Computed values

r2SCAN meta-GGA predicts that BeGa2Se4 (I-42m) has a V/N of 22 Å3/atom. r2SCAN meta-GGA predicts that KAu(IO3)4 (P1) has a calculated density of 5.20 g/cm^3, an E_compound − E_competing phases of -8 meV atom⁻¹ and a cohesive energy Ec of 2.87 eV atom⁻¹. r2SCAN with independent particles and HSE06's gap gives the tantalum platinum sulfide Ta2Pt3S8 (No. 55) a photovoltaic efficiency limit for an absorber thickness of 100 nm of 22.6 %. HSE06 hybrid DFT predicts that radium carbonate (No. 59) has a calculated band-gap energy of 6.6 eV.